When RuSi [Pm-3m] (Si excess of 0.2 at.%) is calculated with r²SCAN + dilute-defect thermodynamics (remark: this method missed its lab check on diffusion in compounds; a lower path may exist), the effective activation energy at 300 °C of diffusion by the Ru interstitial, formation plus migration is 9.40 eV and the effective activation energy at 300 °C of diffusion by the Si interstitial, formation plus migration is 6.12 eV.